Computed values

With r2SCAN+rVV10, we obtain for the reaction SnH4(g) + H* → SnH3* + H2(g) (exchange with a surface group; the two bonds swap partners) at a surface Ge atom next to Si on Si(001)-(2×1):H (2.36 nm² cell) a R(Sn-Ge) in the transition-state geometry, new bond of 3.56 Å, a R(H-H) in the transition-state geometry, new bond of 0.82 Å, a R(Sn-H) in the transition-state geometry, bond broken of 2.27 Å, a R(Ge-H) in the transition-state geometry, bond broken of 2.26 Å and a lower limit of the transition-state imaginary frequency of 273 cm-1. With r2SCAN+rVV10, we obtain for Hf0.5Zr0.5O2 in the tetragonal P42/nmc phase with 6.25% tin substitution on the cation sublattice (stress-free, one quasi-random Hf15Zr15Sn2O64 cell) (remark: not checked against measurements) a VRH bulk modulus of 148 GPa and a G_VRH of 53 GPa. With r2SCAN+rVV10, we obtain for hydroxylated β-Ga2O3(010) (starting terminal/bridging OH = 5.8/5.8 nm⁻²) with F substituting for OH at a coverage of 5.8 F nm⁻² (1.37 nm² cell) an energy of the highest occupied electronic state in the slab's upper half, with the vacuum level at zero of -8.35 eV and a conduction band minimum of the slab's upper half relative to vacuum of -4.88 eV. With ωB97M-V//ωB97X-D3(BJ), we obtain for gaseous AlCl(NH3) (name: amminechloroaluminium) (remark: not checked against measurements; the ion is at best metastable; a dipole-bound anion wouldn't show in this basis) an adiabatic electron affinity (anion is a weakly bound complex of fragments) of -0.22 eV. With PBEsol, we obtain for the step along [011] on the (100) surface of TiN in Fm-3m (unreconstructed, one layer high, from the vicinal (9 -1 1) surface with terraces 13.4 Å wide, lowest-energy edge termination in PBEsol at midway chemical potentials, whose least coordinated atom is N with 3 neighbours, with 0.5 more N atoms per period than the crystal and its terraces would have, mean over the Ti atoms with 5 neighbours within 2.53 Å) an outward relaxation perpendicular to the vicinal surface relative to the bulk-terminated position of -0.13 Å, a mean bond-length relaxation (d − d_bulk)/d_bulk of -2.2 % and a centre of gravity of the occupied d states referenced to the Fermi energy of -3.63 eV. With ωB97M-V//ωB97X-D3(BJ), we obtain for FeCl(CO)3⁻ formation by electron attachment to gas-phase FeCl2(CO)3 with loss of a neutral chlorine atom (remark: not checked against measurements; far from the other functionals; a ground state's spin is unsure) a 0 K thermochemical limit for the reaction of 0.65 eV. Calculations on the gas-phase reaction Mo((CH3)3CN)2(N(CH3)2)2 → MoH((CH3)3CN)2(N(CH3)2) + CH3NCH2 with rev-vdW-DF2//PBE0-D3(BJ) (remark: the same calculation in ωB97M-V missed its lab check on main-group barriers) yield an activation enthalpy at 298 K (one step) of 180.3 kJ mol⁻¹. Calculations on the reaction Ru(dmbd)* → Ru(CH3C(CH2)C(CH2)CH2)* + H* on Al-terminated RuAl(100) (dmbd: 2,3-dimethylbutadiene) with rev-vdW-DF2 (remark: this method missed its lab check; the barrier may be too low, as DFT didn't follow the whole path) yield a forward activation barrier from the adsorbed reactant of 0.88 eV. Calculations on Ga(CH3)3 + CH3OH → Ga(CH3O)(CH3)2 + CH4 (gas-phase protonolysis) with transition-state theory with Eckart tunneling on ωB97M-V//ωB97X-D3(BJ) (remark: this method missed its lab check on rates) yield a log₁₀ of the rate coefficient in cm³ molecule⁻¹ s⁻¹ at 100 °C in the high-pressure limit of -18.7, a log₁₀ of the rate coefficient in cm³ molecule⁻¹ s⁻¹ at 200 °C in the high-pressure limit of -17.8, a log₁₀ of the rate coefficient in cm³ molecule⁻¹ s⁻¹ at 300 °C in the high-pressure limit of -17.1 and a log₁₀ of the rate coefficient in cm³ molecule⁻¹ s⁻¹ at 400 °C in the high-pressure limit of -16.5. With G0W0@r2SCAN + r2SCAN relaxation energies, we obtain for interstitial C in HfO2 in Pca21 (remark: a lower state may be missing; a charge may not be stable; the host's gap may be too narrow; not converged with the cell's size; not checked against measurements) a (2+/+) level relative to the valence band maximum of 3.38 eV and a (+/0) level relative to the valence band maximum of 3.39 eV. Calculations on phosphorus at an interstitial site (P_i) in ordered In0.75Al0.25As in P-43m (an ordered alloy) with HSE06 (remark: a lower state may be missing; this method missed its lab check) yield a highest stable charge state of 1 e and a minimum stable charge state of 0.00 e. Calculations on a nitrogen antisite on the silicon site (NSi) in β-Si3N4 (charge -2, C1 symmetry, local vibrational mode: the only one found about its light atoms, mainly a stretch of N-N, in a phonon gap) with r2SCAN (remark: its lab check passed, but had no case like this; the defect has a further local mode, which wasn't calculated) yield a wave number within the harmonic approximation of 805 cm-1, a harmonic wavenumber after ¹⁴N → ¹⁵N isotopic substitution at the defect N atom of 796 cm-1 and a harmonic frequency with ¹⁵N substituted for ¹⁴N at an N site 1.44 Å from the defect N atom of 796 cm-1. With optB88-vdW//rev-vdW-DF2, we obtain for the dissociation of Co(cyclo[CCHCHCHCH])(CO)2* into Co(CO)2* and cyclo[CCHCHCHCH]* on Al/Co-terminated CoAl(110) (remark: the same calculation in rev-vdW-DF2 missed its lab check; no saddle, and the path may rise further) a forward barrier on the proposed reaction coordinate, measured from the adsorbed reactant of 1.32 eV. Calculations on vanadium substituting for gallium in zincblende GaP with r2SCAN with HSE06 band edges (remark: this method missed its lab check) yield a highest stable charge state of 0.00 e and a minimum stable charge state of -1 e. Calculations on the initial uptake of bis(cyclopentadienyl)dihydridomolybdenum after the inhibitor acetylacetone (enol) (100 Pa; a full layer wherever it stays) on clean (110) surface of molybdenum in comparison with amorphous SiO2 bearing 4.1 OH per square nanometer (precursor at 10 Pa) with transition-state theory on r2SCAN+rVV10 (no better than guessing on published processes) (remark: this method missed its lab check on sticking probabilities; first steps on ideal surfaces, not a film's selectivity; one patch of a glass that a learned potential made; the limits are for a further step that takes 1 s or no time; the slab has a lower form; this approach missed its lab check on selectivity; uptake on Mo(110) may be too high; uptake on SiO2 may be too high) yield a lower limit of the common logarithm of the Mo(110)-to-SiO2 uptake-rate ratio at 150 °C of -41.2, a lower limit of the common logarithm of the Mo(110)-to-SiO2 uptake-rate ratio at 250 °C of -29.6, an upper limit of log10 of the uptake rate on Mo(110) over that on SiO2 at 150 °C of -33.7 and an upper limit of log10 of the uptake rate on Mo(110) over that on SiO2 at 250 °C of -27.4. With harmonic transition-state theory on RPBE//rev-vdW-DF2, we obtain for the surface reaction H2O_ads + I_ads → HI_ads + OH_ads on Ru/Si-terminated CsCl-structure RuSi(110) a log10 k_fwd (s⁻¹ per site, unit coverages) at 200 °C of 1.2, a log10 k_fwd (s⁻¹ per site, unit coverages) at 300 °C of 2.9, a log10 k_fwd (s⁻¹ per site, unit coverages) at 400 °C of 4.2 and a log₁₀(k_−1/s⁻¹), reverse step, per site with θ = 1 for each reacting adsorbate, T = 300 °C of 10.8. Calculations on chromium substituting for silicon (CrSi) in 4H-SiC (4H polytype, charge -2, spin 2, on the quasi-cubic site of Si, about C3v symmetry, nucleus: C with 4 Si at 1.87 to 1.92 Å, 4.8 Å from the atom with the most spin, mean of 3 alike) with r2SCAN on HSE06 geometries (remark: in a test radical the isotropic part was over 25% off the all-electron value) yield an isotropic HFCC for ¹³C of 2.05 MHz and a dipolar part of the ¹³C hyperfine interaction, (A∥ − A_iso)/2 of 0.21 MHz. With r2SCAN+rVV10, we obtain for a C atom (bonded to 3 C and Ir) of gaseous (1,5-cyclooctadiene)(ethylcyclopentadienyl)iridium (Ir(EtCp)(cod)) (isolated molecule) a minimum C–C bond length of 1.42 Å, a largest bond length d(C–C) of 1.50 Å and a C–Ir bond length of 2.31 Å. With r2SCAN, we obtain for SiGe (F-43m) with Sb on 1.56% of the Ge sites (3.7×10²⁰ cm⁻³) (ordered alloy, periodic array of neutral dopants, at the undoped r2SCAN lattice) (remark: the same calculation in HSE06 missed its lab check) a change in the electron optical mass on including SOC (rigid bands of the undoped host filled with as many electrons) of 0.0 %. Calculations on C on O's site next to a vacancy of O in bixbyite In2O3 in Ia-3 (charge 0, C1 symmetry, local vibrational mode: the only one found about its light atoms) with HSE06 at r2SCAN's lattice (remark: its lab check passed, but had no case like this; the defect has a further local mode, which wasn't calculated) yield a wave number within the harmonic approximation of 751 cm-1. With rev-vdW-DF2//r2SCAN+rVV10, we obtain for SiMe2(NMe2)2 adsorbed on bare α-Al2O3(0001) (coverage 0.73 per nm², intact) (remark: not checked against measurements; at best metastable, as a reacted form is lower in r2SCAN+rVV10) an E_ads (negative for stable adsorption) of -2.22 eV. Calculations on O at the asymmetric 52.2° grain boundary (3 -4 0)/(2 -11 10) (Σ75) in fcc Ir (lowest arrangement found, 1.8 solute atoms per nm²) with LAK + Landauer transport (remark: the same calculation in r2SCAN missed its lab check on pure metals' clean boundaries; the solute changed the boundary's structure) yield a change in specific resistance relative to the clean grain boundary of 0.070 fΩ m², a RA product of 0.685 fΩ m², a R̄ (incident from (3 -4 0) grain) of 58.0 %, a R̄ (incident from (2 -11 10) grain) of 57.3 % and a Landauer conductance per unit area of 0.8417 ×10¹⁵ S/m². Calculations on HfO2:Be (Pca2₁, 3.12% cation-site substitution, 1.56% of O sites vacant for charge balance) (stress-free, one quasi-random Hf31BeO63 cell, lowest unconstrained path found for polarization reversal in 32 formula units) with LDA (remark: not checked against measurements) yield a polarization switching barrier of 40.4 meV per formula unit. With HSE06 + Boltzmann transport with a constant mean free path, we obtain for TiNi2Cu in Pmmn (r2SCAN structure, axes a < c < b) (remark: not checked against measurements) a transverse ordinary magnetoresistance Δρ/ρ0 (three-axis mean, B × mean free path = 100 T·nm) of 0.60 %, a transverse ordinary magnetoresistance Δρ/ρ0 (three-axis mean, B × mean free path = 1000 T·nm) of 26 %, a longitudinal orbital MR (three-axis average, field × mean free path = 100 T nm) of 0.25 % and a longitudinal orbital MR (three-axis average, field × mean free path = 1000 T nm) of 6.7 %.